Computed values

crystal, case, functional, bond distance of the new Hf-O bond in the product state [Å], bond distance of the new Cl-W bond in the product state [Å]
clean monoclinic WO3(001), "reaction HfCl4 → HfCl3* + Cl* (dissociative adsorption), 1.08 nm² surface cell", r2SCAN+rVV10, 2.04, 2.39